DFT results

Q: What does r2SCAN meta-GGA give for antimonic oxide in P2_1/c, #14 (remark: doubtful)?
A: The calculated energy band gap is 1.05 eV.
Experimentally, Sb2O5 (phase not stated) has a band gap of 3.0 eV (anodic passive film on the metal).

Task: estimate the HSE06@PBE result for 3R-moly disulfide (+3.6% [11-20] uniaxial strain).
Answer: calculated energy band gap 1.19 eV